{"formula": "amorphous In-Ga-Zn oxide (In:Ga:Zn = 1:4:1)", "case": "In atom (bonded to 5 O at 2.03 to 2.27 Å) (the higher in coupling of 2 such), defect-free, quenched sample 2", "xc": "r²SCAN", "remark": "such values missed their lab check, which had only other elements; a learned potential made the glass", "quadrupole coupling C_Q of ¹¹⁵In [MHz]": -266, "field-gradient asymmetry η": 0.48}
{"formula": "α-cristobalite SiO2(101) with 4.9 NH2 per nm²", "case": "gain peak (mostly the antisymmetric N-H stretch of hydrogen-bonded NH2 bonded to Si) in the infrared difference spectrum (after less before, reacting groups only, field normal to the surface, 20 cm-1 line width) of the step N-H* + Hf(NEtMe)4 → N-Hf(NEtMe)3* + HNEtMe, 1.6 nm² cell", "xc": "r²SCAN+rVV10", "remark": "such values missed their lab check in r2SCAN+rVV10; one of several forms of this termination; the product may have lower forms", "harmonic wavenumber [cm-1]": 3522}